Calculated properties

hexagonal YGaO3 [P63cm] | AK13 | calculated widest gap in the density of states around EF: 4.322 eV | calculated energy gap between occupied and unoccupied states: 4.322 eV
ZrReSe4 [C2/m, #12], two-dimensional crystal, 1 layer | DFT-r2SCAN | E_vac − EF: 5.5 eV
Y4PtAl3 [Pmm2, #25], neutral Y vacancy (next to 6 Al and 1 Pt), 32-atom cell | DFT-PBEsol | D(E) averaged from about 0.4 eV below to about 0.4 eV above EF: 0.864 states/eV per atom
CuSn2S4 [Fd-3m, #227], neutral S-on-Cu antisite, 28-atom cell | DFT-r2SCAN | average outward relaxation of the first-neighbor shell around the defect: 0.141 Å | maximum host-atom displacement: 0.753 Å
rhombohedral B13C2 | BEEF-vdW | D(E) averaged from about 0.4 eV below to about 0.4 eV above EF: 0.224 states/eV per atom
CaMg6Cu6 [P6/mmm, #191], neutral Mg vacancy (12-fold site), 39-atom cell | DFT-r2SCAN | D(E) averaged from about 0.4 eV below to about 0.4 eV above EF: 0.382 states/eV per atom
Ge3SiC [C2/m, #12] | DFT-HSE06 | D(E) averaged from about 0.4 eV below to about 0.4 eV above EF: 0.035 states/eV per atom
V15Rh [Pm-3m], neutral C interstitial, 32-atom cell | DFT-r2SCAN | maximum host-atom displacement: 0.445 Å